Calculated properties

a-InGaZnO4 cooled at a rate of 270 × 10¹² K/s, In atom (bonded to 6 O; 3.83 Å from the defect) at interstitial H (charge -1; as a hydroxyl; nearest metals Zn at 2.4 Å, Ga at 2.4 Å, Ga at 2.8 Å, Ga at 3.4 Å and Ga at 3.6 Å)
functional: LAK on r2SCAN geometries
remark: such values missed their lab check, which had only other elements; a learned potential made the glass; metals trap two of the electrons, and in HSE06 such forms are almost never as stable as charge +1; includes a lasting rearrangement of the glass
QCC C_Q for In-115: -110 MHz